Simulation summary

We ran HSE06 on r²SCAN geometries on an In atom (bonded to 7 O; to 6 O without the defect; 3.64 Å from the defect) at interstitial H (charge -1; as a hydroxyl; nearest metals In at 2.5 Å, In at 2.7 Å, In at 2.7 Å, In at 2.7 Å and In at 2.8 Å) in amorphous In-Ga oxide (In:Ga = 2:1) (remark: such values missed their lab check, which had only other elements; a learned potential made the glass; metals trap two of the electrons, and in HSE06 such forms are almost never as stable as charge +1; includes a lasting rearrangement of the glass; the sign means little, as η is near 1) and found that its ¹¹⁵In C_Q is -168 MHz. We ran r²SCAN on r²SCAN+rVV10 geometries on a surface Al atom (bonded to 3 N and F; 1.8 Å below the adsorbate-free surface's top heavy atom) beside intact adsorbed HCl on AlN (0001) face with adsorbed fluorine (F/top-layer Al atomic ratio = 0.75) (surface coverage 1.00 nm⁻²) (remark: the slab has an unscreened polarization field; at best metastable, as a reacted form is lower; a bond of the surface opens) and found that its Al Bader charge (ground state) is 2.42 e and its q_Bader(Al) with the core hole (hole charge included) is 2.65 e. We ran r²SCAN+rVV10 on GaMe3 adsorbed on bare anatase TiO2(001) (molecular adsorbate, areal density 0.78 nm⁻²) (remark: partly dissociated, with a bond stretched by over 18%; the real surface's reconstruction is left out; the surface is metastable, as it has a lower form; a bond of the surface opens) and found that its slab deformation energy is 1.33 eV, its deformation energy of the adsorbate is 2.38 eV, its interaction energy between the distorted adsorbate and distorted surface is -5.49 eV and its nonlocal dispersion contribution to the adsorption energy is -0.26 eV. When a gain peak (mostly the antisymmetric deformation of CH3 bonded to Si) in the infrared difference spectrum (after less before, reacting groups only, field normal to the surface, 20 cm-1 line width) of the step SiMe3Cl → SiMe3* + Cl* on adsorbate-free (-111) face of monoclinic-phase HfO2 (supercell cross-section 1.3 nm²) is calculated with r²SCAN+rVV10 (remark: such values missed their lab check in r2SCAN+rVV10; the product may have lower forms), the harmonic frequency ω is 1463 cm^-1.